formula	system	functional	remark	result
a free-standing (001) film of 6 cation layers cut from antipolar orthorhombic (Pbca) Hf0.5Zr0.5O2	indexed on a 10.0 × 5.2 × 5.1 Å cell, Hf and Zr in alternate planes, bare, doped with 2 La for Hf and 1 O vacancy per 53 Å² cell, dopants in the second cation layer	r²SCAN+rVV10	not checked against measurements	E_sol (from h-La2O3, releasing m-HfO2) -0.237 eV per La; change in vacuum-level discontinuity on dopant incorporation (surface near the dopants minus remote surface) 1.28 eV
6-cation-layer rutile (P42/mnm) TiO2(110) slab in vacuum	bare 2×1 supercell of 38 Å² with 1 La substituting for Ti and 1 interstitial H, dopants in the surface cation layer	r²SCAN on r²SCAN+rVV10 geometries	not checked against measurements	solution energy (taking up hexagonal La2O3 and H2O and giving off rutile TiO2) -0.203 eV per La; change in vacuum-level discontinuity on dopant incorporation (surface near the dopants minus remote surface) -2.72 eV
t-ZrO2 (101) slab in vacuum (P42/nmc, 6 cation layers)	indexed on a 3.6 × 3.6 × 5.2 Å cell, with 2 H2O taken up on each face, doped with 1 La for Zr and 1 interstitial H per 45 Å² cell, dopants in the second cation layer	LDA on r²SCAN+rVV10 geometries	not checked against measurements	solution energy with chemical potentials set by H2O, hexagonal La2O3 and monoclinic ZrO2 -0.673 eV per La
free-standing α-Al2O3 in the corundum structure (R-3c, (01-12) slab, thickness = 8 cation layers)	orientation referred to a 4.8 × 4.8 × 13.0 Å cell, 2×2 in-plane repeat, clean slab, 1 La replacing Al per 97 Å² lateral cell, dopants in the central slab layers	r²SCAN+rVV10	not checked against measurements	solution energy (taking up hexagonal La2O3 and giving off corundum) 4.268 eV per La; magnitude of the dopant-induced change in the vacuum potential step across the slab 0.30 eV